First-principles data

Formula	System	Functional	Remark	2D elastic stiffness c11 (single layer) [N/m]	2D elastic stiffness c12 (single layer) [N/m]
bilayer WS2 (0° twist, sliding from AbA BcB to AbA CaC)	under a normal load of 8 GPa, stacking sequence read from the bottom, uppercase = anion	r2SCAN+rVV10	not checked against measurements	159.1	35.3